Computed values

formula & system & method & remark & initial-state In 1s core-level binding energy shift relative to the In average in the defect-free film [eV] & initial-state indium 1s core-electron binding energy minus that of the same atom without the defect [eV] \\
\hline
low-density a-InGaZnO₄ (ρ = 5.53 g/cm³) & In atom (neighbours O at 2.09, 2.10, 2.10, 2.12 and 2.15 Å; nearest metal Zn at 3.19 Å; 2.67 Å from the defect) at interstitial H (charge +1; as a hydroxyl; nearest metals Ga at 2.5 Å, In at 2.7 Å, In at 2.7 Å, In at 2.8 Å and Zn at 3.1 Å) & r²SCAN & not checked against measurements; a learned potential made the glass; without the cell's charged background, about 0.2 eV higher per unit of positive charge; with the core hole its sign may differ & 0.02 & -0.25 \\